{"compound": "Nb2AuAl", "space_group": "I4/mmm", "method": "r2SCAN", "modulus of the aluminum nuclear quadrupole coupling e²Qq/h [MHz]": 9.36, "highest-frequency Al NQR line [MHz]": 2.81}
{"compound": "LaNi2Zn4", "space_group": "P42/mnm", "method": "r2SCAN", "modulus of the nickel nuclear quadrupole coupling e²Qq/h [MHz]": 26.4, "highest-frequency Ni NQR line [MHz]": 13.2, "V_zz at the Zn nucleus [×10²¹ V/m²]": 4.69, "EFG asymmetry parameter η at the Zn site": 0.19, "modulus of the zinc nuclear quadrupole coupling e²Qq/h [MHz]": 13.8, "highest-frequency Zn NQR line [MHz]": 4.12}
{"compound": "manganese dinitrate", "space_group": "Pa-3", "method": "r2SCAN+U", "modulus of the nitrogen nuclear quadrupole coupling e²Qq/h [MHz]": 0.358, "highest-frequency N NQR line [MHz]": 0.269, "V_zz at the O nucleus [×10²¹ V/m²]": 21.5, "EFG asymmetry parameter η at the O site": 0.68, "modulus of the oxygen nuclear quadrupole coupling e²Qq/h [MHz]": 13.3, "highest-frequency O NQR line [MHz]": 3.72}
{"compound": "SrCu3Ge", "space_group": "P4/nmm", "method": "r2SCAN", "modulus of the germanium nuclear quadrupole coupling e²Qq/h [MHz]": 18.3, "highest-frequency Ge NQR line [MHz]": 3.05}
{"compound": "EuH2SiO4", "space_group": "I-42d", "method": "r2SCAN", "modulus of the hydrogen nuclear quadrupole coupling e²Qq/h [MHz]": 0.024, "highest-frequency H NQR line [MHz]": 0.020, "V_zz at the Si nucleus [×10²¹ V/m²]": -0.116, "EFG asymmetry parameter η at the Si site": 0.00, "V_zz at the O nucleus [×10²¹ V/m²]": -5.17, "EFG asymmetry parameter η at the O site": 0.95}
{"compound": "BaSrMgSbAs", "space_group": "Cmc21", "method": "r2SCAN+rVV10", "modulus of the strontium nuclear quadrupole coupling e²Qq/h [MHz]": 39.0, "highest-frequency Sr NQR line [MHz]": 6.46, "V_zz at the Mg nucleus [×10²¹ V/m²]": 0.71, "EFG asymmetry parameter η at the Mg site": 0.97, "modulus of the magnesium nuclear quadrupole coupling e²Qq/h [MHz]": 3.41, "highest-frequency Mg NQR line [MHz]": 0.908}
{"compound": "BaSrCaMgSi2O8", "space_group": "P3m1", "method": "r2SCAN", "modulus of the strontium nuclear quadrupole coupling e²Qq/h [MHz]": 37.6, "highest-frequency Sr NQR line [MHz]": 6.26, "V_zz at the Ca nucleus [×10²¹ V/m²]": -2.67, "EFG asymmetry parameter η at the Ca site": 0.00, "modulus of the calcium nuclear quadrupole coupling e²Qq/h [MHz]": 2.64, "highest-frequency Ca NQR line [MHz]": 0.565}
{"compound": "Cs2BeHfTe4", "space_group": "Fddd", "method": "r2SCAN+rVV10", "modulus of the beryllium nuclear quadrupole coupling e²Qq/h [MHz]": 0.085, "highest-frequency Be NQR line [MHz]": 0.043, "V_zz at the Hf nucleus [×10²¹ V/m²]": -5.73, "EFG asymmetry parameter η at the Hf site": 0.54, "modulus of the hafnium nuclear quadrupole coupling e²Qq/h [MHz]": 467, "highest-frequency Hf NQR line [MHz]": 97.0}
{"compound": "Cr2PdAu6", "space_group": "C2/m", "method": "r2SCAN", "modulus of the palladium nuclear quadrupole coupling e²Qq/h [MHz]": 48.9, "highest-frequency Pd NQR line [MHz]": 13.6}
{"compound": "Sr2CuAuP2", "space_group": "P-6m2", "method": "r2SCAN", "modulus of the copper nuclear quadrupole coupling e²Qq/h [MHz]": 55.9, "highest-frequency Cu NQR line [MHz]": 28.0}
{"compound": "Ra2ScO3Cl", "space_group": "P4/nmm", "method": "r2SCAN", "modulus of the chlorine nuclear quadrupole coupling e²Qq/h [MHz]": 3.43, "highest-frequency Cl NQR line [MHz]": 1.71}
{"compound": "C26H32N2NiO2S4", "space_group": "P-1", "method": "r2SCAN+rVV10", "modulus of the nickel nuclear quadrupole coupling e²Qq/h [MHz]": 65.2, "highest-frequency Ni NQR line [MHz]": 32.8, "V_zz at the O nucleus [×10²¹ V/m²]": 14.5, "EFG asymmetry parameter η at the O site": 0.28, "modulus of the oxygen nuclear quadrupole coupling e²Qq/h [MHz]": 8.96, "highest-frequency O NQR line [MHz]": 2.65}